At the LAK on r2SCAN geometries level, an O atom (bonded to 3 In and 1 Ga; 2.63 Å from the defect) at an O vacancy holding two H (charge +2; as one H on metal and a hydroxyl; the missing O was bonded to 2 In and 2 Zn; nearest metals In at 2.2 Å, In at 2.6 Å, Zn at 2.7 Å, Zn at 3.0 Å and In at 3.8 Å) in a-InGaZnO (In:Ga:Zn = 2:1:2) (remark: such values missed their lab check; a learned potential made the glass; the structure isn't a minimum in HSE06) shows a quadrupole coupling C_Q of ¹⁷O of 2.69 MHz.